First-principles data

## Cs2AgBiCl6 double perovskite (Fm-3m)
r²SCAN results
mean electron mass: 0.38 m_e

## lithium bismuth oxide (LiBiO2) (Pnma)
r2SCAN+D4 results
mean electron mass: 0.39 m_e

## mercury aluminum selenide (HgAl2Se4) (Fd-3m)
r²SCAN results
mean electron mass: 0.08 m_e

## potassium lithium zinc oxide (KLiZn3O4) (Cm)
r²SCAN results
mean electron mass: 0.33 m_e

## TlMnIO6 (P312)
r2SCAN+U results
mean electron mass: 5.12 m_e

## KSi2N3 (C2/c)
r²SCAN results
mean electron mass: 0.86 m_e

## cesium tin oxide (Cs2Sn2O3) (I213)
r2SCAN+rVV10 results
mean electron mass: 0.97 m_e

## BiI2Br (Imm2)
r²SCAN results
mean electron mass: 0.25 m_e

## Zn3SeS2 (Pmn21)
r²SCAN results
mean electron mass: 0.18 m_e

## zinc telluride
r2SCAN+rVV10 results
mean electron mass: 0.12 m_e
experimental value: electron mass 0.12 m_e (average weighted mass)

## Na2MgSn intermetallic (P63/mmc)
r2SCAN+rVV10 results
mean electron mass: 0.26 m_e

## Ra2BiSbO6 (Fm-3m)
r²SCAN results
mean electron mass: 0.34 m_e